DD-r²SCAN gives Sb on Si's site in Si2N2O (space group Cmc21) (net spin 1 μB at charge -2 and 0 μB at charge -3, in a metastable form at charge -2) (remark: one charge is never the lowest (negative U); the same atoms are lower as another defect; such values missed their lab check) a relaxation energy in charge state -2, from the equilibrium geometry of charge state -3 of 1.35 eV, a Huang-Rhys parameter for charge state -2, from the relaxed geometry of charge state -3 of 34, an effective mode energy in charge state -2, one-dimensional -2/-3 configuration coordinate of 35 meV, a relaxation energy in charge state -3, from the equilibrium geometry of charge state -2 of 1.38 eV, a Huang-Rhys parameter for charge state -3, from the relaxed geometry of charge state -2 of 39 and an effective mode energy in charge state -3, one-dimensional -2/-3 configuration coordinate of 30 meV.
RPBE ΔSCF on r²SCAN+rVV10 geometries predicts that a Br atom (in Br3Ti; bonded to Ti, and to Si of the surface; one of 2 alike) of reacted TiBr4 (split into Br3Ti (on Co and Si) and Br (on Co and Si)) on uncovered (111) face of CoSi2 with a terminal silicon–cobalt–silicon trilayer (adsorbate coverage of 0.91 per nm²) (remark: its lab check passed, but had no case like this; other products may be lower) has a BE(Br 3d5/2) relative to the Fermi edge with single-line experimental calibration of 68.87 eV.
r²SCAN+rVV10 gives a (001)-oriented ferroelectric PbZr0.5Ti0.5O3 film (P4mm) sandwiched between short-circuited cobalt-terminated CoAl(001) electrodes (17 cation planes thick, ending in PbO, ordered alloy, CsCl-type CoAl strained to fit the film, abrupt single-domain model, at the interface that the polarization points toward) (remark: not checked against measurements) an O(film)–Co(electrode) contacts per unit interface area of 6.3 per nm², a length of the shortest contact between oxygen in the film and cobalt in the electrode of 1.99 Å, an average O(film)–Co(electrode) contact distance of 2.07 Å, a Pb(film)–Co(electrode) contacts per unit interface area of 6.3 per nm², a length of the shortest contact between lead in the film and cobalt in the electrode of 2.36 Å and an average Pb(film)–Co(electrode) contact distance of 2.36 Å.
r²SCAN ΔSCF on r²SCAN+rVV10 geometries gives a C atom (bonded to 3 H and C) of intact adsorbed HNEtMe on bare Cu(111) (coverage 1.14 per nm²) (remark: not checked against measurements; the hole is probably overscreened in this small cell) a core-level C 1s binding-energy shift (relative to C bonded to 3 H and C in gaseous HNEtMe, after adding the adsorbate-free surface's work function) of -0.80 eV and a final-state (screening) part of the C 1s shift (relative to C bonded to 3 H and C in gaseous HNEtMe, after adding the adsorbate-free surface's work function) of -2.15 eV.
r²SCAN on HSE06 geometries gives Au on the Al site in wurtzite AlN (charge 0, spin 1, about C1 symmetry, nucleus: Al with 4 N at 1.87 to 1.90 Å, 3.14 Å from the atom with the most spin) a ²⁷Al quadrupolar coupling constant of 3.02 MHz and a site spin magnetisation (Voronoi-cell integration) of 0.001 electrons.
r²SCAN+rVV10 predicts that the band of the bend of OH bonded to two Hf (the higher in wavenumber of 2 such; one mode per cell) at the reacting site after the step N-H* + SiMe3(NMe2) → N-SiMe3* + HNMe2 on aminated monoclinic HfO2(001) with 3.8 bridging NH2 and 3.8 bridging OH per nm² (supercell cross-section 1.1 nm²) (remark: such values missed their lab check in r2SCAN+rVV10; the product may have lower forms) has a harmonic vibrational frequency of 1227 1/cm and a vibrational wavenumber in the harmonic approximation with hydrogen exchanged for deuterium of 884 1/cm.
ωB97M-V/SMD//B3LYP-D4 with no outer waters gives the monocation [VO(NH3)(OH)(H2O)3]⁺ in water solution (spin doublet, distorted octahedral coordination) a highest occupied molecular orbital (HOMO) energy of -9.831 eV, an E(LUMO) (may correspond to a diffuse state) of 0.482 eV, a continuum solvation free energy ΔG_solv of -366.0 kJ/mol and a μ (center-of-mass origin) of 11.53 D.
rev-vdW-DF2 gives an ordered monolayer of the carboxylic acid C12H22O2 (R-COOH → RCOO* + ½ H2, R = undec-10-enyl) on pristine Pt(111) (4.28 molecules/nm², 2 per cell) (remark: this kind of calculation missed its lab check; such tilts were far too large) a mean chain tilt from the substrate normal of 42.5 degrees.
RPBE//r²SCAN+rVV10 gives the removal of one surface atom as GaF3(g) on GaN(10-10) with one F atop each top-layer Ga and one H atop each top-layer N, after 8.1 HF/nm² uptake (0.99 nm^2 surface supercell) (remark: not checked against measurements; a rebuilt layer, which a real surface needn't reach; an upper bound) a removal energy of the most easily removed site found, with surface species providing any ligands of 1.26 eV.
HSE06 on r²SCAN+rVV10 geometries predicts that perovskite SrHfO3 with 1 Zn for Hf and 2 Ta for Hf in 8 formula units (lowest arrangement found, stress-free, space group P-1) (remark: not checked against measurements) has a theoretical E_gap of 4.4 eV.
r2SCAN gives an O atom (bonded to 1 In and 2 Ga; 2.89 Å from the defect) at interstitial H (charge -1; as H on metal; nearest metals Ga at 1.6 Å, In at 2.5 Å, In at 2.8 Å, In at 3.0 Å and Ga at 3.2 Å) in amorphous In-Ga oxide (In:Ga = 2:1) (remark: such values missed their lab check; a learned potential made the glass; usually not the lowest form at this charge) a ¹⁷O quadrupole coupling constant (C_Q) of 5.30 MHz and a η (EFG) of 0.13.
rev-vdW-DF2 predicts that an ordered monolayer of the carboxylic acid C13H10O2 (R-COOH → RCOO* + ½ H2, R = biphenyl-4-yl) on pristine Al(111) (4.15 molecules/nm², 2 per cell) (remark: this kind of calculation missed its lab check) has a monolayer thickness (top atom of the uncoated surface to top atom of the molecules, excluding H) of 11.1 Å.